Computed values

Y₄C₂SbS (P6̄m2, no. 187) / DFT-r2SCAN / occupation n_4d per Y atom: 1.9 / occupation n_2p per C atom: 3.4 / EF-referenced center of mass of the occupied C 2p partial DOS: -1.55 eV / occupation n_5s per Sb atom: 1.6 / EF-referenced center of mass of the occupied Sb 5s partial DOS: -9.20 eV / occupation n_5p per Sb atom: 3.6